First-principles data

With rev-vdW-DF2, we obtain for 6-layer MoS$_2$ in the AbA/BcB/AbA/BcB/CaC/AbA stacking order (sites lettered from the bottom, anions in capitals) (remark: not checked against measurements) a spacing between the facing atomic planes of layers 1 and 2 (from the bottom) of 3.016 Å, a spacing between the facing atomic planes of layers 2 and 3 (from the bottom) of 3.016 Å, a spacing between the facing atomic planes of layers 3 and 4 (from the bottom) of 3.016 Å, a spacing between the facing atomic planes of layers 4 and 5 (from the bottom) of 3.015 Å and a spacing between the facing atomic planes of layers 5 and 6 (from the bottom) of 3.016 Å. Calculations on a 6-layer stack of BN in Ab Ca Bc Ca Ab Bc stacking (sites lettered from the bottom, anions in capitals) with rev-vdW-DF2 (remark: not checked against measurements) yield a spacing between the facing atomic planes of layers 1 and 2 (from the bottom) of 3.272 Å, a spacing between the facing atomic planes of layers 2 and 3 (from the bottom) of 3.258 Å, a spacing between the facing atomic planes of layers 3 and 4 (from the bottom) of 3.257 Å, a spacing between the facing atomic planes of layers 4 and 5 (from the bottom) of 3.261 Å and a spacing between the facing atomic planes of layers 5 and 6 (from the bottom) of 3.272 Å. Calculations on a 5-layer stack of InSe in AbbA CaaC AbbA BccB CaaC stacking (sites lettered from the bottom, anions in capitals) with optB86b-vdW (remark: not checked against measurements; sensitive to the choice of valence shells) yield a spacing between the facing atomic planes of layers 1 and 2 (from the bottom) of 3.016 Å, a spacing between the facing atomic planes of layers 2 and 3 (from the bottom) of 3.012 Å, a spacing between the facing atomic planes of layers 3 and 4 (from the bottom) of 3.012 Å and a spacing between the facing atomic planes of layers 4 and 5 (from the bottom) of 3.015 Å.